DFT results

| Crystal | Space group | Case | Theory | Remark | Specific surface energy [J/m²] |
|---|---|---|---|---|---|
| CsRbO2Cl | Cm | (010) surface, 4.9 Å film | MACE-MPA-0 (machine-learned potential) | - | 0.2 |
| Mn4NbP2 | P42/mnm | (001) slab, film thickness 5.4 Å | PET-OMat-S (machine-learned potential) | - | 2.4 |
| HfNTa2 | P4/nmm | (100) slab, film thickness 8.1 Å | PET-OMAD-S (machine-learned potential) | - | 2.6 |
| FeSSe | P21/c | (010) slab, film thickness 5.5 Å | HSE06 hybrid DFT | - | 1.1 |
| Ni2Pu2Sn | P4/mbm | (100) slab, film thickness 3.5 Å | HISS | not the ground state; doubtful: it includes the strain energy of another functional's geometry | 1.0 |
| Co2NiSi4Ti2 | P-3m1 | (11-20) slab, film thickness 5.7 Å | r2SCAN meta-GGA | - | 1.9 |
| LuB2C | Pbam | (010) surface, 13.5 Å film | SG4 | doubtful: it includes the strain energy of another functional's geometry | 3.5 |
| AlRh3 | I4/mmm | (100) slab, film thickness 5.7 Å | r2SCAN meta-GGA | - | 2.4 |
| Al4IrNi2Pt | I4mm | (100) slab, film thickness 4.1 Å | MACE-MPA-0 (machine-learned potential) | - | 1.6 |
| CaScSe2 | R-3m | (10-10) surface, 6.8 Å film | SOGGA | doubtful: it includes the strain energy of another functional's geometry | 1.2 |
| CN3Zr4 | P4/mmm | (110) slab, film thickness 6.9 Å | r2SCAN+D3(BJ) | - | 1.9 |
| HfNiSi3 | Cmmm | (100) slab, film thickness 7.7 Å | MACE-MPA-0 (machine-learned potential) | - | 1.5 |
| La3IrPt | C2/m | (110) surface, 8.2 Å film | HSE06 hybrid DFT | doubtful: it includes the strain energy of another functional's geometry | 1.0 |
| L12 TiCo3 | Pm-3m | (311) surface, 4.3 Å film | DFT (PBEsol) | doubtful | 2.9 |
| Pt4Ta3 | I4/mmm | (110) slab, film thickness 9.5 Å | optPBE-vdW | doubtful: it includes the strain energy of another functional's geometry | 2.0 |
| TaZn4Zr5 | P4/mmm | (110) slab, film thickness 4.7 Å | HISS | doubtful: it includes the strain energy of another functional's geometry | 2.0 |
| CoCu3 | C2/m | (010) surface, 7.4 Å film | r2SCAN meta-GGA | - | 2.0 |
| ordered Hg0.5Zn0.5Te | I-42d | (110) slab, film thickness 13.4 Å | r2SCAN+rVV10 | - | 0.3 |
| Ge2O8TiZr | Cmm2 | (100) slab, film thickness 9.6 Å | rigid-ion Morse (force field) | - | 1.9 |
| Mg2SSe4Zn3 | Cm | (010) slab, film thickness 8.1 Å | r2SCAN+SOC | doubtful: it includes the strain energy of another functional's geometry | 0.5 |
| CCrMo2N2 | P-6m2 | (11-20) slab, film thickness 7.0 Å | DFT (PBEsol) | - | 2.9 |
| Co2Ge4La3 | C2/m | (010) slab, film thickness 4.2 Å | r2SCAN meta-GGA | doubtful: it includes the strain energy of another functional's geometry | 1.1 |
| AuCoCu4Sn6 | P-3m1 | (10-10) slab, film thickness 3.5 Å | HSE06 hybrid DFT | doubtful: it includes the strain energy of another functional's geometry | 0.6 |
| NiPt | I41/amd | (001) surface, 5.7 Å film | DFT (PBEsol) | - | 2.4 |
| AlTi4 | Imma | (100) slab, film thickness 6.6 Å | r2SCAN+D3(BJ) | - | 2.4 |
| Se3Ti2 | R-3c | (10-11) slab, film thickness 10.3 Å | r2SCAN+SOC | doubtful: it includes the strain energy of another functional's geometry | 0.8 |
| NiSi2Zr2 | C2/m | (010) slab, film thickness 3.9 Å | PET-OMat-S (machine-learned potential) | - | 2.2 |
| BeHfSi | P63/mmc | (11-20) surface, 5.5 Å film | DFT-LDA | doubtful: it includes the strain energy of another functional's geometry | 2.6 |
| MgMo4Ir5 | P4/mmm | (110) surface, 7.8 Å film | DFT-LDA | doubtful: it includes the strain energy of another functional's geometry | 3.5 |
| O3RuV | P-1 | (010) slab, film thickness 16.9 Å | r2SCAN meta-GGA | doubtful | 1.7 |
| HfScSn | P4/nmm | (100) slab, film thickness 12.5 Å | DFT (PBEsol) | - | 1.7 |
| rubidium hexachlorohafnate | R-3 | (10-11) slab, film thickness 11.6 Å | N12-SX | doubtful: it includes the strain energy of another functional's geometry | 0.1 |